* Ir4SiP (P4/mmm): DFT (r2SCAN) interband ε2 (0.5 eV) 36, interband ε2 (0.75 eV) 35, interband ε2 (1 eV) 14, interband ε2 (1.25 eV) 7.4, interband ε2 (1.5 eV) 4.4, interband ε2 (2 eV) 3.8
* HfCu4ZnAl2 (R-3m): DFT (r2SCAN) interband ε2 (0.5 eV) 45, interband ε2 (0.75 eV) 36, interband ε2 (1 eV) 30, interband ε2 (1.25 eV) 29, interband ε2 (1.5 eV) 25, interband ε2 (2 eV) 17
* Ba2PtZn6Al (R-3m): DFT (r2SCAN) interband ε2 (3 eV) 9.5, interband ε2 (5 eV) 4.3
* Zr5SiSb2 (I4/mcm): DFT (r2SCAN) interband ε2 (0.5 eV) 63, interband ε2 (0.75 eV) 49, interband ε2 (1 eV) 36, interband ε2 (1.25 eV) 28, interband ε2 (1.5 eV) 18, interband ε2 (2 eV) 16
* LaCu2SnN (Cmcm): DFT (r2SCAN) interband ε2 (3 eV) 15, interband ε2 (5 eV) 6.6
* HfPtCuZn (F-43m): DFT (r2SCAN) interband ε2 (3 eV) 14, interband ε2 (5 eV) 11
* YPd8In2 (C2/m): DFT (r2SCAN) interband ε2 (3 eV) 12, interband ε2 (5 eV) 6.2
* LaCu2Zn (P63/mmc): DFT (r2SCAN) interband ε2 (3 eV) 7.8, interband ε2 (5 eV) 7.9
* CaCuSn (Pnma): DFT (r2SCAN) interband ε2 (3 eV) 10, interband ε2 (5 eV) 6.2
* RhIrCuSi (F-43m): DFT (r2SCAN) interband ε2 (3 eV) 10, interband ε2 (5 eV) 6.6
* La2YAu3 (Cmmm): DFT (r2SCAN) interband ε2 (0.5 eV) 76, interband ε2 (0.75 eV) 43, interband ε2 (1 eV) 33, interband ε2 (1.25 eV) 20, interband ε2 (1.5 eV) 14, interband ε2 (2 eV) 14
* GdCoSi3 (I4mm): DFT (r2SCAN) interband ε2 (3 eV) 16, interband ε2 (5 eV) 12
* GdScZn4 (P6/mmm): DFT (r2SCAN) interband ε2 (0.5 eV) 33, interband ε2 (0.75 eV) 32, interband ε2 (1 eV) 35, interband ε2 (1.25 eV) 27, interband ε2 (1.5 eV) 22, interband ε2 (2 eV) 12
* Mg5Ga5Sn (P-6m2): DFT (r2SCAN) interband ε2 (3 eV) 12, interband ε2 (5 eV) 2.2
* LuSc2Pd4Si4 (Immm): DFT (r2SCAN) interband ε2 (0.5 eV) 24, interband ε2 (0.75 eV) 19, interband ε2 (1 eV) 13, interband ε2 (1.25 eV) 14, interband ε2 (1.5 eV) 22, interband ε2 (2 eV) 19
* Hf2RhGa2 (C2/m): DFT (r2SCAN) interband ε2 (0.5 eV) 59, interband ε2 (0.75 eV) 56, interband ε2 (1 eV) 42, interband ε2 (1.25 eV) 31, interband ε2 (1.5 eV) 27, interband ε2 (2 eV) 17